Calculated properties

In₅P₃S₃ (Cm)
functional: r2SCAN+rVV10
bulk modulus: 44 GPa

Ca4Au3Bi (Pmm2)
functional: r2SCAN+rVV10
bulk modulus: 49 GPa

CaLaMnFeO₆ (Pc)
functional: r2SCAN+U
bulk modulus: 186 GPa

Y₇RhPd₄₀Sn₈ (I4/mmm)
functional: DFT-r2SCAN
bulk modulus: 138 GPa

V₂Cr₃Si₃ (Ibam)
functional: DFT-r2SCAN
bulk modulus: 121 GPa

Ni₅Ge₂ (P6₃cm)
functional: DFT-r2SCAN
bulk modulus: 197 GPa

CuIn₂Se₄ (Fd3̄m)
functional: r2SCAN+rVV10
bulk modulus: 70 GPa

Zr₄BN₂ (Cmcm)
functional: DFT-r2SCAN
bulk modulus: 199 GPa